formula, space group, method, result
Nb5Ru10ZnB4, P4/m, r2SCAN meta-GGA, number of 2p electrons per boron atom in filled states 2.4; centroid of the occupied B 2p PDOS (E_F = 0) -4.44 eV
C2PSnZr4, "P-6m2, No. 187", r2SCAN meta-GGA, g(E_F) 0.26 per eV per atom